compound; case; theory; remark; isotropic ¹⁷O hyperfine constant A_iso [MHz]; A_dip(¹⁷O) (A∥ = A_iso + 2A_dip) [MHz]; nuclear quadrupole coupling constant of ¹⁷O [MHz]; local spin population from Voronoi analysis [electrons]
baddeleyite-type hafnium dioxide; Ti-Ca pair (Ti_Hf–Ca_Hf), charge -1, spin 1/2, about C1 symmetry, nucleus: O with 1 Ti at 1.87 Å, 1 Hf at 2.12 Å and 1 Ca at 2.53 Å, 2.16 Å from the atom with the most spin; DD-PBE0 on HSE06 geometries; this charge is never the stable one; -48.2; -64.0; -6.16; 0.400